Simulation summary

a single As adatom on bare GaAs(110)
functional: PBEsol
remark: not checked against measurements
Ead, free-atom reference (negative for exothermic adsorption): -2.287 eV

amorphous In-Ga oxide (In:Ga = 3:1), O atom (neighbours In at 2.06 Å (which has 5 O), In at 2.09 Å (4 O), In at 2.14 Å (6 O); 3.53 Å from the defect) at an O vacancy (charge +2; the missing O was bonded to 3 In; nearest metals In at 2.5 Å, In at 2.6 Å, In at 2.9 Å, Ga at 3.1 Å and In at 3.2 Å)
functional: r2SCAN
remark: such values missed their lab check; a learned potential made the glass; includes a lasting rearrangement of the glass
electric quadrupole coupling constant C_Q of the O-17 nucleus: 5.36 MHz
quadrupole asymmetry parameter η: 0.45

tetragonal (P42/nmc) HfO2 with Pr on 18.8% of the cation sites and compensating vacancies on 4.69% of the O sites, stress-free, one quasi-random Hf26Pr6O61 cell
functional: r2SCAN
remark: not checked against measurements; the tetragonal cell is distorted, and is tetragonal only on average; nearer to cubic than to tetragonal
average high-frequency dielectric constant ε∞: 4.61

NH2NH adsorbate on the Ir(111) slab with a pre-existing adlayer of 1.9 Cp rings/nm², 1.61 nm² surface supercell
functional: RPBE//rev-vdW-DF2
remark: the same calculation in rev-vdW-DF2 missed its lab check on clean surfaces; the layer has a lower arrangement that the search missed
formation energy relative to NH3(g) and H2(g): 1.97 eV

InAlP2 in the P-4m2 structure with 3.12% substitution of Al by Si (3.4×10²⁰ cm⁻³), ordered alloy phase, periodic dopants in the neutral charge state, undoped r2SCAN lattice vectors, spin-orbit effects omitted
functional: LAK on r²SCAN geometries
remark: the same calculation in HSE06 missed its lab check
theoretical energy gap change due to doping, between the band edges of host character: -0.027 eV

single Bi adatom at a close-packed step of fcc Co(100)
functional: RPBE
energy change for attachment to the step from the lower terrace, relative to the terrace site: -0.262 eV

Ge(100)-(2×1):H, one H per surface dimer atom, reaction Ge-H* + SiCl4 → Ge-Cl* + SiHCl3 (ligand's swap with surface hydrogen), surface cell area 1.28 nm²
functional: transition-state theory on ωB97M-V//r²SCAN+rVV10
remark: not checked against measurements
log10[k(300 °C)/s⁻¹], starting from the adsorbed state: -2.5
log10[k(400 °C)/s⁻¹], starting from the adsorbed state: -0.3

reaction Al(C2H5)(hfac)* → Al(C2H5)* + hfac* on Al/Cu-terminated θ-CuAl2(101), hfac: hexafluoroacetylacetonate
functional: RPBE//rev-vdW-DF2
remark: the surface itself rearranges
activation energy from the adsorbed reactant: 1.24 eV

α-quartz silicon dioxide, defect pair of Zr substituting for Si and Zr substituting for Si, charge +1, spin 1/2, about C1 symmetry, nucleus: Zr with 6 O at 1.90 to 2.83 Å, part of the defect, 2.17 Å from the atom with the most spin
functional: PBEsol on HSE06 geometries
⁹¹Zr nuclear quadrupole coupling constant (NQCC): -61.0 MHz
atomic spin population (Voronoi partitioning): -0.018 electrons

SiH3CH3 on the Si-terminated (112) surface of tetragonal WSi2 bearing 4.8 CH3 species per nm², 1.24 nm² surface supercell
functional: rev-vdW-DF2
remark: this method missed its lab check on clean surfaces
binding energy to the surface (negative if bound): -0.22 eV
coverage-induced change in adsorption energy from the clean surface (positive if weaker): 0.09 eV

CF2 adsorbed on the clean Ru(10-10) surface, molecular adsorption, coverage 1.09 nm⁻²
functional: r²SCAN+rVV10
remark: this method missed its lab check; at best metastable, as a reacted form is lower in r2SCAN+rVV10
ΔE_ads (negative means binding): -3.01 eV

zircon-type ZrSiO4, La substituting for Zr, charge 0, spin 1/2, about C1 symmetry, nucleus: O with 1 Si at 1.64 Å and 2 Zr at 2.14 to 2.28 Å, 2.72 Å from the atom with the most spin
functional: r²SCAN on HSE06 geometries
remark: the defect's images may have set the spin's place; in a test radical the isotropic part was over 25% off the all-electron value
isotropic part of the ¹⁷O hyperfine tensor: -5.51 MHz
¹⁷O anisotropic HFCC A_aniso (A∥ = A_iso + 2A_aniso): -2.50 MHz

monoclinic hafnia [No. 14], defect pair of interstitial Cu and Sc substituting for Hf, μ_tot(q = 0) = 0 μB, μ_tot(q = -1) = 1 μB, q = 0 in a metastable atomic configuration
functional: HSE06
remark: one charge is never the lowest (negative U)
(0/-) CTL above the VBM: 5.17 eV
(0/-) CTL below the CBM: 0.55 eV

pristine (010) facet of Pnma NiSi (smallest lattice constant b), N atom (bonded to 2 C and Si, and to Si of the surface) of intact adsorbed SiH3(NEt2), adsorbed at an areal density of 0.89/nm²
functional: r²SCAN ΔSCF on r²SCAN+rVV10 geometries
remark: not checked against measurements; the thin slab distorts; the surface is metastable, as it has a lower form
core-level N 1s binding-energy shift (relative to N bonded to 2 C and Si in gaseous SiH3(NEt2), after adding the adsorbate-free surface's work function): 0.61 eV
initial-state part of the N 1s shift (relative to N bonded to 2 C and Si in gaseous SiH3(NEt2), after adding the adsorbate-free surface's work function): 3.20 eV
final-state (screening) part of the N 1s shift (relative to N bonded to 2 C and Si in gaseous SiH3(NEt2), after adding the adsorbate-free surface's work function): -2.59 eV

GeS2 with an amorphous structure, one HF molecule
functional: transition-state theory on r²SCAN+rVV10
remark: not checked against measurements; a learned potential made the glass; may hold only below about 10^4 Pa; uncertain by an order of magnitude or more; a real film may be far more permeable
log₁₀[P/(mol m⁻¹ s⁻¹ Pa⁻¹)] for the dilute gas at 25 °C, 5-cell median: -13.5

α-PbO2-type TiO2 with 1 S for O in 16 formula units, stress-free
functional: LDA
remark: the same calculation in r2SCAN+rVV10 missed its lab check; the rutile cell can't hold a distortion that may lower it; these methods wrongly put other TiO2 phases below rutile; the α-PbO2-type cell's phonons weren't tested
total-energy difference (this phase minus rutile): -18.6 meV per formula unit

interstitial oxygen in amorphous indium zinc oxide (In:Zn = 1:5)
functional: HSE06 (relaxed in HSE06)
remark: a learned potential made the glass; not checked against measurements; it may sooner change its charge at most sites; a lower hop is often missed
standard deviation over sites of the lowest single-hop barrier (charge -2, the spare oxide ion moves on): 0.39 eV
standard deviation over sites of the lowest single-hop barrier (charge 0, the O-O bond passes to another pair of O): 0.21 eV

a-InZnO (In:Zn = 1:2), Zn atom (bonded to 4 O; 2.34 Å from the defect) at an O vacancy (charge +2; the missing O was bonded to 1 In and 3 Zn; nearest metals Zn at 2.1 Å, Zn at 2.3 Å, In at 2.6 Å, Zn at 2.9 Å and Zn at 2.9 Å)
functional: LAK on r²SCAN geometries
remark: such values missed their lab check; a learned potential made the glass
⁶⁷Zn NMR quadrupolar coupling parameter C_Q: 21.0 MHz

gas-phase dissociative electron attachment e⁻ + BMe2Ph → BMePh + CH3⁻
functional: CCSD(T)//ωB97X-D3(BJ)
remark: not checked against measurements
thermochemical threshold at 0 K: 4.35 eV

initially bare MgO(100), then modified (O replaced by 2 F: 2.8 per nm²), recoil ejection of MgF from the surface, kick along the outward normal to the group MgF as a whole with ligands that it shared with its neighbours, which has 3 Mg-F and 1 F-Mg bonds to the surface and whose Mg is outermost, 1.41 nm² cell at 0 K
functional: r2SCAN
remark: on a coarse k-mesh that may miss the band edges
theoretical bandgap (Eg) of the slab model before recoil momentum is imparted: 4.37 eV

vanadium mononitride [No. 187], Fe diffusion via vacancies, on the V sublattice, in a pair with one V vacancy
functional: optB86b-vdW on r²SCAN geometries
remark: not checked against measurements; activation energies built on it missed their lab check
barrier to migration parallel to the (001) plane: 2.32 eV
upper limit on the migration energy for diffusion in all three dimensions: 2.73 eV
highest saddle-point energy for solute jumps, relative to the most stable solute–vacancy pair: 2.04 eV

zinc sulphide [No. 216], interstitial Ag at the core of the 30° Shockley partial dislocation with S core atoms, Burgers vector 1/6⟨112⟩, line along ⟨110⟩, glide plane (111), core structure: glide set, unreconstructed, one defect per 15.2 Å of line
functional: r2SCAN
remark: this method missed its lab check in Si; includes the potential of a charged line, which depends on the cell
defect–dislocation interaction energy at defect charge q = +1, with attraction counted as positive: 2.16 eV

a-InGaZnO (In:Ga:Zn = 2:1:1), Zn atom (bonded to 4 O; 3.38 Å from the defect) at interstitial H (charge -1; as a hydroxyl; nearest metals Zn at 2.6 Å, In at 2.7 Å, In at 3.0 Å, In at 3.1 Å and In at 3.1 Å)
functional: HSE06 on r²SCAN geometries
remark: such values missed their lab check; a learned potential made the glass; metals trap two of the electrons, and in HSE06 such forms are almost never as stable as charge +1; includes a lasting rearrangement of the glass
⁶⁷Zn NMR quadrupolar coupling parameter C_Q: -15.8 MHz

elementary step NiCl2* + H* → NiCl* + HCl* on Ni(111)
functional: rev-vdW-DF2
remark: this method missed its lab check; the saddle is only one stage's, and another may be higher; DFT didn't follow the whole path
barrier height from the separately adsorbed reactants: 1.87 eV